Calculated properties

| crystal | symmetry | case | functional | remark | result |
|---|---|---|---|---|---|
| Ta₃CrVC₅ | R3m | - | r²SCAN | - | D(E) averaged from about 0.2 eV below to about 0.2 eV above EF 0.324 states/eV per atom; spin polarization ratio near the Fermi energy 1.47 %; maximum spin magnetic moment on a single atom 2.336 μB |
| LiPbAlP₂ | Pmmm | - | r²SCAN | - | calculated band gap 0.00 eV |
| Mg5ZnS6 | Cmmm | - | PBEsol+D3 | - | calculated band gap 1.47 eV |
| ScLuAl2Se6 | P21/c | - | GGA-PBEsol | - | direction-averaged hole mass mh (harmonic mean) 0.314 m₀ |
| Ca₂ZnN₂ | I4/mmm | under biaxial strain of +2.4% in the (001) plane, other dimensions fixed | GGA-PBEsol | - | direction-averaged hole mass mh (harmonic mean) 0.776 m₀; strain energy Es 9.723 meV atom⁻¹; mean in-plane normal stress in the tension-positive convention 4.027 GPa |
| ZnAl₆SnN₈ | Pm | - | SevenNet-l3i5 (machine-learned potential) | - | bulk modulus 178 GPa |
| Cu₂InAlO₄ | P3̄m1 | lattice fixed to that of Cu₂GaAlO₄ | GGA-PBEsol | without LO-TO splitting | ω_max(Γ) 863 cm^-1 |
| SnSi₃ | Pmn2₁ | - | GGA-PBEsol | - | atomic volume 23.2 Å3/atom |
| Li₂Pd₄BiAsO₈ | P4mm | - | r²SCAN | doubtful: it includes the strain energy of another functional's geometry | heat of formation -1.16 eV per atom |
| LiInTe₂ | P3m1 | - | PW91 | - | heat of formation -0.58 eV per atom |
| MgCdTe₂ | Cm | - | HSE06@PBE | - | calculated direct band gap 2.069 eV |
| GaSbTe₃ | R3m | - | vdW-DF-C09 | - | atomic volume 29.1 Å3/atom |